porous OSG (SiCOH) network of composition Si27C18O45H54 with three Si atoms for every two methyl groups, one CH4 molecule, at rest in the lowest-energy site of one cell, centered 2.55 Å from the nearest atom of the pristine glass, shortest H–H contact 2.34 Å
functional: r2SCAN+rVV10
remark: the glass is a bond-switching model
harmonic vibrational frequency of the guest's 7th highest mode with the glass atoms frozen: 1320 cm⁻¹
harmonic vibrational frequency of the guest's 8th highest mode with the glass atoms frozen: 1310 cm⁻¹
harmonic vibrational frequency of the guest's 9th highest mode with the glass atoms frozen: 1310 cm⁻¹
harmonic vibrational frequency of the guest's 10th highest mode with the glass atoms frozen: 220 cm⁻¹
harmonic vibrational frequency of the guest's 11th highest mode with the glass atoms frozen: 180 cm⁻¹
harmonic vibrational frequency of the guest's 12th highest mode with the glass atoms frozen: 150 cm⁻¹

(-111)-oriented monoclinic HfO2 after surface hydroxylation (2.3 × 10¹⁴ terminal and 2.3 × 10¹⁴ bridging OH groups/cm²), adsorbed product of the step (O)2Hf(NEtMe)2* + H2O → (O)2Hf(NEtMe)(OH)* + HNEtMe (earlier: Hf(NEtMe)4 binds at O-H and loses NEtMe as HNEtMe, then the grafted group loses NEtMe as HNEtMe to another O-H), coverage = 0.76/nm2
functional: r2SCAN on r2SCAN+rVV10 geometries
remark: the product may have lower forms
adsorption-induced vacuum level shift ΔE_vac (relative to the surface without adsorbate): -0.35 eV

a-Ga-Zn-O (cation ratio Ga:Zn = 1:2), O atom (bonded to 2 Ga and 1 Zn; to 2 Ga and 2 Zn without the defect; 2.93 Å from the defect) at an O vacancy holding two H (charge 0; as two H on metals; the missing O was bonded to 2 Ga and 1 Zn; nearest metals Ga at 1.8 Å, Zn at 2.0 Å, Zn at 2.5 Å, Zn at 2.6 Å and Zn at 3.5 Å)
functional: LAK on r2SCAN geometries
remark: such values missed their lab check; a learned potential made the glass; includes a lasting rearrangement of the glass
oxygen-17 quadrupolar coupling C_Q: 4.01 MHz

surface dissociation step SiClI2* + * → SiClI* + I* on Ni/Si-terminated NiSi(111)
functional: harmonic transition-state theory on optB88-vdW//rev-vdW-DF2
remark: the same calculation in rev-vdW-DF2 missed its lab check on barriers
decadic logarithm of the forward rate coefficient in s⁻¹ at 200 °C: 12.1
decadic logarithm of the forward rate coefficient in s⁻¹ at 300 °C: 12.2
decadic logarithm of the forward rate coefficient in s⁻¹ at 400 °C: 12.3

clean Si(001)-(2×1) with a single subsurface Sn dopant atom just under the site, reaction SiH4(g) → SiH3* + H* (dissociative adsorption) at the two atoms of one dimer (bare Si and bare Si), lateral cell area of 2.36 nm²
functional: r2SCAN+rVV10
remark: this method missed its lab check on barriers
ΔE‡ (from the adsorbed state): 0.21 eV
TS energy vs. separated reactants: -0.18 eV
activation energy for the back reaction: 2.08 eV

the aqueous reaction H3PO4 + Zr(OH)3(OSi(OH)3) → Si(OH)3(OP(O)(OH)2) + Zr(OH)4, undissociated molecules at 1 mol/L in pure water, no explicit solvent
functional: ωB97M-V/C-PCM//B3LYP-D4
remark: checked against only a few measurements
free-energy change ΔG from reactants to products at 25 °C: 18.0 kJ mol⁻¹

AlN(10-10), with one NH2 on each top Al and one H on each top N, after adsorbing 2.2 HF per nm², A = 0.93 nm² per surface cell
functional: r2SCAN+rVV10
surface-modification-induced change in vacuum level relative to the electrostatic potential at the slab center: 0.24 eV

the gas-phase dissociation FeF → Fe + F
functional: r2SCAN-D4//ωB97X-D3(BJ)
remark: not checked against measurements; a ground state's spin is unsure
0 K bond dissociation energy: 5.06 eV

bare α-quartz SiO2(0001), closed by siloxane bridges, etch step (*O)4Si + H2O(g) → (*O)3Si(OH) + *OH (H2O breaking the Si-O back bond), 1.44 nm² slab model
functional: HSE06-D3(BJ)//r2SCAN+rVV10
remark: one edge is a state of the slab's back
calculated electronic gap of the starting thin slab model, counting surface states: 7.71 eV
HOMO level of the slab before the etch step (E_vac = 0): -9.71 eV
vacuum-referenced lowest unoccupied eigenvalue of the slab prior to the step: -2.01 eV
calculated energy gap Eg of the thin slab with its surface states after reaction, before product desorption: 7.19 eV

scission of surface-bound Ir(CH2CCH2)(CO)3 into surface-bound Ir(CO)3 and CH2CCH2 on Ir(111)
functional: harmonic transition-state theory on rev-vdW-DF2
remark: this method missed its lab check on barriers; a lower path, on which other bonds change too, may exist
decadic logarithm of the forward rate coefficient in s⁻¹ at 200 °C: 3.7
decadic logarithm of the forward rate coefficient in s⁻¹ at 300 °C: 5.4
decadic logarithm of the forward rate coefficient in s⁻¹ at 400 °C: 6.6
log10 of the site-normalized backward rate constant in s⁻¹ at unit coverages, 300 °C: 3.3

V2CAs MAX phase, DFT-r2SCAN optimised crystal structure
functional: r2SCAN + Boltzmann transport with a constant mean free path
remark: this method missed its lab check
Hall carrier density at 295 K from the absolute value of the average Hall coefficient: 4.10 ×10²² cm⁻³
Hall mobility at 295 K normalized to a 1 nm mean free path: 1.33 cm2/V·s

zinc blende GaSb (F-43m), P_Ga, 1 × 10²⁰ neutral defects per cubic centimeter
functional: PBEsol (partly with r2SCAN force constants) + T-matrix and Boltzmann transport
remark: the same calculation in r2SCAN missed its lab check; rough, as its electronic state depends on the k-points; the host's gap nearly or wholly closes in this functional; the force constants are rough
mean defect scattering rate of 0.5 THz phonons: 1.1 ns⁻¹
mean defect scattering rate of 1 THz phonons: 82 ns⁻¹
mean defect scattering rate of 1.5 THz phonons: 58 ns⁻¹
mean defect scattering rate of 2 THz phonons: 38 ns⁻¹
mean defect scattering rate of 3 THz phonons: 12 ns⁻¹

SiF on CsCl-type RuSi(110) with mixed Ru/Si termination, lateral cell area: 0.97 nm²
functional: optB88-vdW//rev-vdW-DF2
remark: not checked against measurements; the surface itself rearranges; at best metastable in rev-vdW-DF2; a forced packing, past saturation
average formation energy per adsorbate at a coverage of 15.4 nm⁻², relative to gas-phase HF, SiH4 and H2: -0.90 eV

bare Cu(111), reaction ZnEt2 → ZnEt* + Et* (dissociative adsorption), 0.88 nm² cell
functional: rev-vdW-DF2//r2SCAN+rVV10
remark: not checked against measurements
adsorption energy before reaction (negative if bound): -0.75 eV
ΔE_rxn from the separated reactants to the product: -1.07 eV

clean p(2×2) Si(100) with tilted (buckled) surface dimers and adsorbed SiH4, coverage 0.85 per nm², reacted: split into SiH3 (on Si) and H (on Si), 1 Si-H bond opened
functional: HSE06-D3//r2SCAN+rVV10
remark: the same calculation in r2SCAN+rVV10 missed its lab check; other products may be lower
energy of reactive adsorption from the gas phase, negative for exothermic adsorption: -1.99 eV

MoF6 on Mo(110) with 23.2 preadsorbed B atoms per nm², lateral cell area: 1.12 nm²
functional: RPBE//rev-vdW-DF2
remark: the same calculation in rev-vdW-DF2 missed its lab check on clean surfaces
E_ads (negative if bound): 0.13 eV

aqueous conversion of [Ce(C2H5O7P2)(OH)(H2O)5]⁻ (square antiprismatic, doublet, ligand bound by 2 phosphoryl O, protonated at alcohol O and phosphoryl O) to [Ce(C2H5O7P2)(OH)(H2O)3]⁻ (octahedral, doublet, ligand bound by 2 phosphoryl O, protonated at alcohol O and phosphoryl O), balanced by liquid water; ligand, in any protonation state: 1-hydroxyethane-1,1-diphosphonate
functional: PBE0-D3(BJ)/SMD//B3LYP-D4 with no outer waters
remark: not checked against measurements
standard free energy change ΔG° at 25 °C: -16.8 kJ mol⁻¹

In-adatom-stabilized clean InN(0001)-(2×2) surface, reaction H2O(g) → OH* + H* (dissociative adsorption; OH goes to the In rest atom and H to the In adatom) at an adatom and the nearest rest atom (bare In and bare In), lateral cell area of 1.30 nm²
functional: HSE06-D3(BJ)//r2SCAN+rVV10
remark: not checked against measurements
adsorption energy before reaction (negative if bound): -1.02 eV

one Y atom on a free-standing octahedral (1T) SnS2 monolayer missing one S atom from the upper face and a nearest S atom from the lower face, as-landed position, N_sheet = 46 with PBC
functional: r2SCAN+rVV10
HOMO energy relative to the vacuum level on the atom's side: -5.44 eV
LUMO level, with the atom-side vacuum level as zero: -4.90 eV

In-doped wurtzite AlN with In on 8.33% of cation sites, (0001) layer under equibiaxial strain of -2%, one Al44In4N48 special quasi-random cell, domain-wall-free polarity inversion through the h-BN-like layered structure
functional: HSE06 on r2SCAN+rVV10 geometries
remark: not checked against measurements
activation barrier for ferroelectric switching: 634.0 meV per formula unit

a-Ga-Zn-O (cation ratio Ga:Zn = 1:1), O atom (bonded to 1 Ga and 2 Zn at 1.83 to 1.93 Å), non-defective cell, melt-quench realization 2
functional: r²SCAN
remark: such values missed their lab check; a learned potential made the glass
oxygen-17 quadrupolar coupling C_Q: 5.02 MHz
quadrupolar asymmetry: 0.56

SiF-covered Rh(111), lateral cell area: 1.01 nm²
functional: r2SCAN+rVV10//rev-vdW-DF2
remark: at best metastable in rev-vdW-DF2; lies above a mixture of thinner and denser layers in rev-vdW-DF2; the slab's lower magnetic state isn't used
average formation energy per adsorbate at a coverage of 13.9 nm⁻², relative to gas-phase HF, SiH4 and H2: -2.37 eV

beta-Ga2O3 (C2/m), interstitial C, net spin 1 μB at charge +3 and 0 μB at charge +2, in a metastable form at charge +3
functional: HISS
remark: one charge is never the lowest (negative U); the host also self-traps holes; such values missed their lab check
vertical valence-band-to-defect transition energy, initial charge +3: 4.15 eV

gas-phase dissociation GaCl3(NMe3) → GaCl2(NMe3) + Cl
functional: r2SCAN-D4//ωB97X-D3(BJ)
remark: not checked against measurements
0 K bond dissociation energy: 4.47 eV